gaseous Ta(GeH2CH3)(CH3)2Cl2 by ωB97X-D3(BJ) → dipole moment 1.73 D